Simulation summary

the reaction CH3OH* → CH3* + OH* on Ru(10-15) precovered with 2.2 tmm per nm², 1.35 nm² cell, tmm: trimethylenemethane | rev-vdW-DF2 (remark: this method missed its lab check on clean surfaces' barriers; the layer rearranges into a lower form than its reference; the layer has a lower arrangement that the search missed; counts from the reactant's rearranged layer; the search may have missed a lower arrangement of the layer) | forward barrier E_a,fwd, referenced to the adsorbed reactant 1.41 eV
AlFI3* → AlI3* + F* on the Al-terminated D0₂₃ ZrAl3(110) surface | optB88-vdW//rev-vdW-DF2 (remark: the same calculation in rev-vdW-DF2 missed its lab check; DFT didn't follow the whole path) | forward barrier E_a,fwd, referenced to the adsorbed reactant 0.72 eV
reaction Ti(CH3)2Cp2* + H* → Ti(CH3)Cp2* + CH4* on Si-terminated TiSi(210) (axes b < c < a) | harmonic transition-state theory on RPBE//rev-vdW-DF2 | log10(k_f/s⁻¹) at 200 °C, per site at unit coverages 5.3 | log10(k_f/s⁻¹) at 300 °C, per site at unit coverages 6.8 | log10(k_f/s⁻¹) at 400 °C, per site at unit coverages 7.8 | log10 k_b (s⁻¹ per site, unit coverages) at 300 °C 1.3
monoclinic ZrO2 (space group P21/c), As on O's site, on the O site with 3 Zr neighbours at a mean 2.09 Å, net spin 0 μB at charge +1 and 1 μB at charge 0, in a metastable form at charge +1 | HISS (remark: it has rearranged away from the named sites; a lower electronic state was found; one charge is never the lowest (negative U); the carrier changes its orbital on the way; from an extrapolated curve; such barriers missed their lab check, and real ones can be far lower) | classical thermal barrier for electron capture from the 1D configuration-coordinate model, starting charge state +1 0.00 eV
Si interstitial near the SiO2/Si3N4 interface, 1.8 Å into the amorphous SiO2 from interface 1, bonded to 1 N + 2 O + 1 Si at charge +2, bonded to 2 O + 2 Si at charge 0, Fermi level at the VBM of amorphous Si3N4, against Si | HSE06 (remark: one site in one model; includes a wider rearrangement of the stack; the defect moves or rebonds away from this site; not converged with the cell's size; not checked against measurements) | formation energy of the defect with charge q = +2 -1.29 eV
α-cristobalite SiO2(101) with 4.9 single silanols per nm², band of the O-H stretch of hydrogen-bonded OH bonded to Hf and Si (one mode per cell) at the reacting site after the step O-HfCl3* + H2 → O-HfHCl2* + HCl (earlier: HfCl4 binds at O-H and loses Cl as HCl), 1.6 nm² cell | HSE06-D3(BJ) (remark: not checked against measurements; the product may have lower forms) | infrared intensity I_⊥ (per cell, field perpendicular to the surface plane) 0.0 km/mol
clean (111) surface of bixbyite In2O3, ligand transfer O* + SOBr2 → O-SOBr* + Br*, which hands Br to a top In atom (originally bonded to 5 O), A = 1.78 nm² per surface cell | transition-state theory on rev-vdW-DF2//r²SCAN+rVV10 (remark: not checked against measurements; the barrier may be largely the molecule's release from another site) | log10 of the reaction rate per free site (s⁻¹) from the gas at 1 Torr and 150 °C 4.5 | log10 of the reaction rate per free site (s⁻¹) from the gas at 1 Torr and 250 °C 3.7 | log10 of the reaction rate per free site (s⁻¹) from the gas at 1 Torr and 350 °C 3.2 | log10 of the first-order rate constant in s⁻¹ for reaction of the adsorbed reactant at 150 °C 7.3 | log10 of the first-order rate constant in s⁻¹ for reaction of the adsorbed reactant at 250 °C 8.3 | log10 of the first-order rate constant in s⁻¹ for reaction of the adsorbed reactant at 350 °C 9.1
2H-aluminum nitride, Hf(Al) defect, spin-polarized, total moment 0 μB at charge state +1 and 1 μB at charge state 0 | DD-r²SCAN | mass-weighted atomic displacement between the relaxed +1 and 0 charge states 2.20 amu^½ Å | maximum atomic displacement between charge states +1 and 0 0.13 Å
β-Si3N4(10-10) with 4.5 NH2 and 4.5 NH per nm², after adsorbing 1.5 HCl per nm², 1.32 nm² cell | HSE06//r²SCAN+rVV10 | E_VBM − E_vac for the upper half of the slab -6.05 eV | E_LUMO − E_vac for the upper half of the slab -1.36 eV
monoclinic hafnium oxide, (Si(Hf) + Y(Hf)) complex, charge 0, spin 1/2, about C1 symmetry, nucleus: Hf with 7 O at 2.02 to 2.32 Å, 2.12 Å from the atom with the most spin | DD-PBE0 on HSE06 geometries (remark: a lower, rearranged state exists; the isotropic part lacks core polarization) | A_iso(¹⁷⁷Hf) -9.62 MHz | axial part (A∥ − A_iso)/2 of the ¹⁷⁷Hf hyperfine tensor 0.69 MHz
reaction Rh(acac)(cod)* → Rh(cyclo[CCH2CH2CHCHCH2CH2CH])(acac)* + H* on Rh(211) precovered with 11.2 B per nm², 1.78 nm² cell, acac: acetylacetonate, cod: 1,5-cyclooctadiene | optB88-vdW//rev-vdW-DF2 (remark: the same calculation in rev-vdW-DF2 missed its lab check on clean surfaces' barriers; the surface itself rearranges) | forward barrier E_a,fwd, referenced to the adsorbed reactant 0.75 eV
SnF4 (001) surface, reaction Sn(acnac)2* + F* + Hacnac(g) → Sn(acnac)3* + HF(g) (acnac = 4-iminopent-2-en-2-olate) at a top Sn atom (originally bonded to 6 F), A = 1.65 nm² per surface cell | rev-vdW-DF2//r²SCAN+rVV10 (remark: not checked against measurements; a state may be metastable) | ligand-uptake reaction energy 0.14 eV
amorphous ternary oxide containing gallium and zinc in a mole ratio of 1 to 5, Zn atom (bonded to 4 O; 2.36 Å from the defect) at an O vacancy holding two H (charge 0; as two H on metals; the missing O was bonded to 4 Zn; nearest metals Zn at 2.0 Å, Zn at 2.1 Å, Zn at 2.4 Å, Zn at 2.8 Å and Zn at 2.9 Å) | r²SCAN (remark: such values missed their lab check; a learned potential made the glass; includes a lasting rearrangement of the glass) | C_Q(⁶⁷Zn) 37.7 MHz | EFG asymmetry parameter η 0.29
chlorine-passivated germanium (001) surface with 2×1 periodicity, reaction Si2H6(g) + Cl* → SiH3* + SiH3Cl(g) (exchange with a surface group; the two bonds swap partners) at a surface Sn atom next to Ge, lateral cell area of 2.56 nm² | transition-state theory on ωB97M-V//r²SCAN+rVV10 with a CCSD(T) cluster correction (remark: not checked against measurements) | log10 of the reaction rate per free site in s⁻¹ from the gas at 1 Torr and 300 °C -15.3 | log10 of the reaction rate per free site in s⁻¹ from the gas at 1 Torr and 400 °C -12.8 | log10 of the reaction rate per free site in s⁻¹ from the gas at 1 Torr and 500 °C -10.9 | log₁₀ of the first-order rate constant for reaction from the adsorbed state, in s⁻¹, at 300 °C -7.1 | log₁₀ of the first-order rate constant for reaction from the adsorbed state, in s⁻¹, at 400 °C -4.2 | log₁₀ of the first-order rate constant for reaction from the adsorbed state, in s⁻¹, at 500 °C -2.0
pristine α-Al2O3(0001), I atom (bonded to Ti) of intact adsorbed TiI4, adsorbate coverage of 0.73 per nm² | r²SCAN ΔSCF on r²SCAN+rVV10 geometries (remark: not checked against measurements; partly dissociated, with a bond stretched by over 18%; at best metastable, as a reacted form is lower; less sure, as electrons probably drifted into a level that the hole pulls down) | core-level I 3d5/2 binding-energy shift (relative to I bonded to Ti in gaseous titanium tetraiodide) -2.13 eV | final-state (screening) part of the I 3d5/2 shift (relative to I bonded to Ti in gaseous titanium tetraiodide) -1.13 eV
ScAl (space group Pm-3m), V migration by the vacancy mechanism, on Al's site, paired with a vacancy of Al | PBEsol on r²SCAN geometries (remark: the same calculation in r2SCAN missed its lab check; the whole cell distorts, so it may depend on the cell's size; an upper bound) | diffusion activation energy at constant vacancy concentration 2.81 eV
amorphous indium gallium zinc oxide with an atomic ratio of In:Ga:Zn = 3:2:1, O atom (neighbours Ga at 1.81 Å (which has 4 O), In at 2.11 Å (5 O), In at 2.16 Å (6 O)), quenched, defect-free, sample ID 3 | r²SCAN (remark: not checked against measurements; a learned potential made the glass) | initial-state O 1s core-level binding energy shift relative to the O average in the defect-free film -0.13 eV
vapor-phase addition of NH3 to the tungsten complex W((CH3)3CN)2(N(CH3)2)2 to form W((CH3)3CNH)((CH3)3CN)(N(CH3)2)2(NH2) | transition-state theory with Eckart tunneling on PBE0-D3(BJ)//ωB97X-D3(BJ) (remark: not checked against measurements; may be far slower at low pressure) | common logarithm of the high-pressure limiting rate coefficient in cm³ molecule⁻¹ s⁻¹ at 100 °C -26.0 | common logarithm of the high-pressure limiting rate coefficient in cm³ molecule⁻¹ s⁻¹ at 200 °C -23.7 | common logarithm of the high-pressure limiting rate coefficient in cm³ molecule⁻¹ s⁻¹ at 300 °C -22.1 | common logarithm of the high-pressure limiting rate coefficient in cm³ molecule⁻¹ s⁻¹ at 400 °C -20.9
isolated slab with 8 metal-atom layers built from bulk P42/nmc Hf0.5Zr0.5O2 in the (100) orientation, cations ordered in alternating Hf and Zr planes, 3 HF added to each face of the 37 Å² surface cell, Miller indices for a 3.6 × 3.6 × 5.2 Å cell | r²SCAN+rVV10 (remark: not checked against measurements; it may have no barrier to the lower form; sensitive to the arrangement of H; only metastable) | mean bond length of F bound to 1 cation (at the face with the lower vacuum level) 2.01 Å | mean Bader charge of F bound to 1 cation (at the face with the lower vacuum level) -0.75 e | avg. F bond length (F CN = 2, lower-E_vac side) 2.16 Å | Bader charge averaged over F sites bound to 2 cations on the face of lower vacuum level -0.80 e | avg. O bond length (O CN = 3, lower-E_vac side) 2.07 Å | Bader charge averaged over O sites bound to 3 cations on the face of lower vacuum level -1.29 e
c-silicon, (Zn(Si) + Si(i)) complex, spin-polarized, total moment 1 μB at charge state +1 and 0 μB at charge state 0 | r²SCAN (remark: it has rearranged away from the named sites) | mass-weighted atomic displacement between the relaxed +1 and 0 charge states 0.26 amu^½ Å | maximum atomic displacement between charge states +1 and 0 0.01 Å
interstitial hydrogen in amorphous InGaZnO4 quenched at 3 K/ps, N = 168 atoms, sample 6 | r²SCAN (remark: a learned potential made the glass; the activation energy is too high, to judge by measurements) | long-range E_m from the lowest-energy site in the +1 charge state 1.28 eV
reaction Cu(acac)2* → Cu(CH3C(O)CHC(CH2)O)(acac)* + H* on Al-terminated θ-CuAl2(001) precovered with 16.4 H per nm², 1.83 nm² cell, acac: acetylacetonate | optB88-vdW//rev-vdW-DF2 (remark: the same calculation in rev-vdW-DF2 missed its lab check on clean surfaces' barriers; the barrier may be too high, as the path starts above the reactants' lowest state; the surface itself rearranges; the layer rearranges into a higher form than its reference, and a lower one may exist; may include a further rebuilding of the surface) | transition-state energy referenced to the vapor-phase reactant -2.70 eV
amorphous indium gallium zinc oxide with an atomic ratio of In:Ga:Zn = 1:3:6, O atom (bonded to 2 In and 1 Ga; 3.53 Å from the defect) at an O vacancy (charge 0; the missing O was bonded to 2 Ga and 1 Zn; nearest metals Ga at 1.0 Å, Ga at 2.0 Å, Zn at 2.4 Å, Zn at 3.1 Å and Zn at 3.6 Å) | r²SCAN (remark: not checked against measurements; a learned potential made the glass; with the core hole its sign may differ) | initial-state O 1s core-level binding energy shift relative to the O average in the defect-free film -0.50 eV | initial-state chemical shift of the O 1s XPS binding energy from the same atom's defect-free value 0.03 eV
Cu2O (space group Pn-3m), Cl on O's site, net spin 1 μB at charge 0 and 0 μB at charge -1, in a metastable form at charge 0 | HISS (remark: it has rearranged away from the named sites; one charge is never the lowest (negative U)) | mass-weighted atomic displacement between the relaxed 0 and -1 charge states 9.75 amu^½ Å | maximum atomic displacement between charge states 0 and -1 0.72 Å
TiAlN2 (space group I4_1/amd), C hopping between interstitial positions, at the energy minimum C displaces one N atom and sits on its lattice site | r²SCAN+rVV10 on rescaled r²SCAN geometries (remark: not checked against measurements; by separate channels that join only at a higher energy) | diffusion barrier in the (001) plane without zero-point correction 1.98 eV | migration energy E_m within the (001) plane including r2SCAN ZPE 1.92 eV
diffusion of the pair of substitutional Sn and a vacancy on Si sites along the (112)[1-10] symmetric tilt grain boundary in C11b MoSi2 | RPBE (remark: not checked against measurements) | diffusion barrier along [1-10] 2.62 eV | diffusion barrier along [11-1] 3.82 eV | lowest activation energy for migration along the boundary minus that in the bulk 1.82 eV | migration barrier in the easiest direction minus the bulk's, plus the segregation energy -1.18 eV
bare hexagonal La2O3(0001), ordered monolayer of the phosphonic acid C12H27O3P (R-PO(OH)2 → RPO3H* + H*, R = dodecyl, H* on a surface anion), 4.99 molecules per nm², 2 per cell | rev-vdW-DF2 (remark: protons moved, so the layer isn't quite the equation's product; includes a rearrangement of the surface) | N_gauche in the tails 0 per cell | number of adsorbate–surface bonds averaged over the molecules 5 per molecule | mean bonding distance between oxygen in the molecule and lanthanum in the surface 2.66 Å
amorphous SiBCN with 8% H (modelled as Si28B24N54C8H10), reaction Si-N + HBr → Si-Br + H-N of one molecule with one Si-N bond, at one 1.78 Å bond picked for a low transition state, with the attacked Si bonded to 3 N and 1 C, and the leaving N to 3 Si at angles of 107° and 119° to the bond | r²SCAN+rVV10 (remark: this method missed its lab check on reaction energies; the glass is a bond-switching model; other bonds change too; this glass's gap and easiest reactions may be those of defects; the molecule splits at another bond first; the attacked bond doesn't fully break) | net reaction energy E_rxn (reference: molecule in vacuum and empty glass matrix, negative values favorable) -0.64 eV
reaction Al(acac)(CH3)* → Al(acac)* + CH3* on Al-terminated Ni2Al3(10-11), acac: acetylacetonate | RPBE//rev-vdW-DF2 (remark: only an estimate, as no saddle converged) | forward barrier E_a,fwd, referenced to the adsorbed reactant 1.19 eV
Mg at the symmetric Σ11 (332)[1-10] tilt GB in face-centered cubic Cu, with 0.83 solute atoms per square nanometre | r²SCAN (remark: this method missed its lab check) | minimum segregation energy over all sites, relative to the most stable bulk Cu site (negative if bound) -0.48 eV
Hf-O bond breaking by HF(aq) in HfO2 modeled as a Hf(OH)F2-OHf(OH)3 cluster, microsolvated by 3 extra waters, 1 mol/L etchant, metal binds the entering ligand first | ωB97M-V/SMD//B3LYP-D4 (remark: this method missed its lab check; the metal has fewer neighbors than in many solids, so may react far more easily than its film; the metal may hold too few waters; ωB97M-V's barriers on metals are below measured ones; forms with a further bridge, which can be much lower, were left out) | ΔG‡(25 °C, largest rise from reactants or any earlier minimum) 63.2 kJ mol⁻¹ | lg(k/s⁻¹) per bond from Eyring theory at 25 °C and c(etchant) = 1 mol/L 1.7
amorphous ternary oxide containing gallium and zinc in a mole ratio of 5 to 1, 14 O atoms (those within 4 Å of the defect) at an O vacancy holding one H (charge -1; as H on metal; the missing O was bonded to 3 Ga and 1 Zn; nearest metals Ga at 1.6 Å, Ga at 1.7 Å, Ga at 2.3 Å, Zn at 2.6 Å and Ga at 3.4 Å) | r²SCAN (remark: not checked against measurements; a learned potential made the glass; metals trap two of the electrons; without the cell's charged background, about 0.2 eV higher per unit of positive charge) | mean initial-state O 1s core-level shift (CLS) in binding energy vs. the same atoms without the defect -0.13 eV